Q: What does r2SCAN+rVV10 give for SiH3(NMe2) adsorbed on hydroxylated bixbyite Y2O3(111), with 3.1 bridging OH per nm² (coverage 0.52 per nm², intact)?
A: The length of the shortest adsorbate-to-surface N-Y bond is 2.79 angstrom, the length of the shortest adsorbate-to-surface H-Y bond is 2.29 angstrom, the length of the shortest adsorbate-to-surface Si-O bond is 1.68 angstrom, the largest Δd(Si-H) on adsorption is 0.123 angstrom, the largest Δd(Si-N) on adsorption is 0.100 angstrom and the largest Δd(C-N) on adsorption is 0.012 angstrom.